GdTi0.5Sc0.5O3 (Pnma), statistically disordered mixed crystal / r2SCAN+U / mean nearest neighbour distances (Ti–O): 2.06 Å / mean nearest neighbour distances (Sc–O): 2.09 Å
Al0.75Mn0.25B2 (P6/mmm), random alloy / r2SCAN / mean nearest neighbour distances (Al–B): 2.37 Å / mean nearest neighbour distances (Mn–B): 2.38 Å
In0.25Gd1.75O3 (Ia-3), statistically disordered mixed crystal / r2SCAN / mean nearest neighbour distances (In–O): 2.23 Å / mean nearest neighbour distances (Gd–O): 2.32 Å
Pb0.933Zn0.067Se (Fm-3m), statistically disordered mixed crystal / r2SCAN+rVV10 / mean nearest neighbour distances (Pb–Se): 3.08 Å / mean nearest neighbour distances (Zn–Se): 2.94 Å
Y2MoTiO7 (I41/a), random alloy / r2SCAN+U / mean nearest neighbour distances (Mo–O): 2.03 Å / mean nearest neighbour distances (Ti–O): 1.97 Å
Al0.5Sc0.5F3 (R-3c), statistically disordered mixed crystal / r2SCAN / mean nearest neighbour distances (Al–F): 1.82 Å / mean nearest neighbour distances (Sc–F): 2.01 Å
Ba2Sn0.611Zr0.389O4 (I4/mmm), statistically disordered mixed crystal / r2SCAN / mean nearest neighbour distances (Sn–O): 2.08 Å / mean nearest neighbour distances (Zr–O): 2.10 Å
GdTi0.25Sc0.75O3 (Pnma), statistically disordered mixed crystal / r2SCAN+U / mean nearest neighbour distances (Ti–O): 2.06 Å / mean nearest neighbour distances (Sc–O): 2.10 Å
Cr2Ga0.75Al0.25C (P63/mmc), statistically disordered mixed crystal / r2SCAN / mean nearest neighbour distances (Cr–Ga): 2.70 Å / mean nearest neighbour distances (Cr–Al): 2.70 Å / mean nearest neighbour distances (Ga–Ga): 2.96 Å / mean nearest neighbour distances (Ga–Al): 2.94 Å / mean nearest neighbour distances (Al–Al): 2.94 Å
Nb0.25V0.75 (Im-3m), statistically disordered mixed crystal / r2SCAN / mean nearest neighbour distances (Nb–Nb): 2.74 Å / mean nearest neighbour distances (Nb–V): 2.70 Å / mean nearest neighbour distances (V–V): 2.63 Å
ZnTe0.756S0.244 (F-43m), random alloy / r2SCAN+rVV10 / mean nearest neighbour distances (Zn–Te): 2.62 Å / mean nearest neighbour distances (Zn–S): 2.38 Å
Zn0.636Cd0.364S (F-43m), statistically disordered mixed crystal / r2SCAN / mean nearest neighbour distances (Zn–S): 2.35 Å / mean nearest neighbour distances (Cd–S): 2.52 Å
SnS0.1Se0.9 (Pnma), statistically disordered mixed crystal / r2SCAN+rVV10 / mean nearest neighbour distances (Sn–S): 2.65 Å / mean nearest neighbour distances (Sn–Se): 2.77 Å
Si0.633Ir0.367C (F-43m), statistically disordered mixed crystal / r2SCAN / mean nearest neighbour distances (Si–C): 1.89 Å / mean nearest neighbour distances (Ir–C): 2.01 Å
Ti1.5Mn1.5AlC (Pm-3m), random alloy / r2SCAN / mean nearest neighbour distances (Ti–C): 2.08 Å / mean nearest neighbour distances (Mn–C): 2.01 Å
YTi0.5Fe0.5O3 (Pnma), random alloy / r2SCAN+U / mean nearest neighbour distances (Ti–O): 1.98 Å / mean nearest neighbour distances (Fe–O): 2.12 Å
Hf0.9Zr0.1O2 (Pbca), statistically disordered mixed crystal / r2SCAN / mean nearest neighbour distances (Hf–O): 2.15 Å / mean nearest neighbour distances (Zr–O): 2.16 Å
LaTi0.125Ga0.875O3 (Pnma), random alloy / r2SCAN+U / mean nearest neighbour distances (Ti–O): 2.03 Å / mean nearest neighbour distances (Ga–O): 1.98 Å
Ag0.9Cu0.1AlO2 (R-3m), random alloy / r2SCAN / mean nearest neighbour distances (Ag–O): 2.10 Å / mean nearest neighbour distances (Cu–O): 1.94 Å
Fe1.5Cr0.5O3 (R-3c), statistically disordered mixed crystal / r2SCAN+U / mean nearest neighbour distances (Fe–O): 2.03 Å / mean nearest neighbour distances (Cr–O): 2.00 Å
IrAl0.233Y0.767 (Pm-3m), random alloy / r2SCAN / mean nearest neighbour distances (Ir–Al): 2.77 Å / mean nearest neighbour distances (Ir–Y): 2.92 Å
Mg0.5Mn0.5Se (P63mc), random alloy / r2SCAN+rVV10 / mean nearest neighbour distances (Mg–Se): 2.56 Å / mean nearest neighbour distances (Mn–Se): 2.53 Å
ScV0.5P0.5O4 (I41/amd), statistically disordered mixed crystal / r2SCAN / mean nearest neighbour distances (V–O): 1.70 Å / mean nearest neighbour distances (P–O): 1.54 Å
Cu2ZnSi0.625Ge0.375S4 (Pmn21), random alloy / r2SCAN / mean nearest neighbour distances (Si–S): 2.15 Å / mean nearest neighbour distances (Ge–S): 2.24 Å
Hf0.367Ti0.633S3 (P21/m), statistically disordered mixed crystal / r2SCAN+rVV10 / mean nearest neighbour distances (Hf–S): 2.61 Å / mean nearest neighbour distances (Ti–S): 2.53 Å
Zn0.943Pb0.057Se (F-43m), statistically disordered mixed crystal / r2SCAN / mean nearest neighbour distances (Zn–Se): 2.46 Å / mean nearest neighbour distances (Pb–Se): 2.87 Å
Zr0.625Nb0.375O2 (P21/c), random alloy / r2SCAN / mean nearest neighbour distances (Zr–O): 2.16 Å / mean nearest neighbour distances (Nb–O): 2.12 Å
CaV0.125Zr0.875O3 (Pnma), statistically disordered mixed crystal / r2SCAN+U / mean nearest neighbour distances (V–O): 1.98 Å / mean nearest neighbour distances (Zr–O): 2.10 Å
GaSe0.25S0.75 (P63/mmc), statistically disordered mixed crystal / r2SCAN+rVV10 / mean nearest neighbour distances (Ga–Se): 2.44 Å / mean nearest neighbour distances (Ga–S): 2.33 Å
Cu0.5Ag0.5InTe2 (I-42d), random alloy / r2SCAN+rVV10 / mean nearest neighbour distances (Cu–Te): 2.58 Å / mean nearest neighbour distances (Ag–Te): 2.76 Å
MgVCrO4 (I41/a), random alloy / r2SCAN+U / mean nearest neighbour distances (V–O): 2.03 Å / mean nearest neighbour distances (Cr–O): 2.00 Å
Ni3Si0.25Sn0.75 (Pm-3m), random alloy / r2SCAN / mean nearest neighbour distances (Ni–Si): 2.50 Å / mean nearest neighbour distances (Ni–Sn): 2.60 Å